Calculated properties

Formula; Symmetry; Method; 4d orbital population per Mo atom (occupied states); EF-referenced center of mass of the occupied Mo 4d partial DOS [eV]; 3d orbital population per Co atom (occupied states); EF-referenced center of mass of the occupied Co 3d partial DOS [eV]; 4s orbital population per Ga atom (occupied states); EF-referenced center of mass of the occupied Ga 4s partial DOS [eV]
Co₅Ga₄Mo; P4/mmm; DFT-r2SCAN; 5.3; -2.98; 7.9; -2.26; 1.1; -7.94